crystal  symmetry  method  calculated band gap [eV]
HgPbK2O4  P2/m, No. 10  r²SCAN  0.51
RhCo2FeN  P4/mmm, No. 123  HSE  0.00
CrBaN2  Cmce, No. 64  r²SCAN  0.00
La2MgPd3P4  P-4m2  r²SCAN  0.00
Eu(NH3)2Cl2  C2/m  HSE  2.83
Al2Mo2V5  P-1, No. 2  r²SCAN  0.00
Sn2Pt3PdGd2  P3m1, No. 156  r²SCAN  0.00
TcBi6O12  P-1, No. 2  HSE  1.60
ReCs2IBr5  I4mm, No. 107  HSE  2.74
RhPdTlF6  P312, No. 149  HSE  3.19
ZrCe2Cs3S6  C2/m, No. 12  r2SCAN+rVV10  0.00
Au3Rb2Cs  P4/mmm, No. 123  HSE  0.58
VBi2Na3Se6  C2/m, No. 12  HSE  1.39
Ag2PdAuI6  P-1  HSE  0.51
PtAgLiCl6  P-31c, No. 163  HSE  2.51
FeAgNaF6  P4_2nm, No. 102  HSE  1.99
AlSiCN  P3m1, No. 156  HSE  4.41
C12H10CdN2O4  I4_122, No. 98  r2SCAN+rVV10  2.83
PuNiBaS3  Cmcm, No. 63  HSE  0.00
K2CdC2O6  R-3m, No. 166  HSE  4.60
WYRa2O6  R-3m, No. 166  HSE  0.90
Zr2RhAs  Amm2  r²SCAN  0.00
Ag2Al2GeO6  C2/m  HSE  3.00
BaAgCoF6  P1  r2SCAN+U  1.70